First-principles data

According to LDA, (Ba, H) co-doped rutile TiO2 (1 Ti-site Ba and 2 interstitial H in 8 f.u.) (clamped single-domain crystal at 0 K, lowest-energy atomic arrangement found, optimized at zero stress, space group Cm, referred to ideal rutile axes a ≤ b) (remark: the same calculation in r2SCAN+rVV10 missed its lab check; the rutile cell is partly reconstructed; undoped rutile TiO2 comes out much too soft) has a relative permittivity ε_r in the b direction from the D–E chord between ±1 MV/cm of 34.1, an induced polarization along b at 1 MV/cm (stiffer sense) of 2.89 μC/cm2, a W_st (1 MV/cm, E ∥ b, stiffer sense) of 1.43 J/cm³, a b-axis polarization induced by a 1 MV/cm field of the softer polarity of 2.96 μC/cm2 and an energy storage density at 1 MV/cm along b, in the softer direction of 1.48 J/cm³.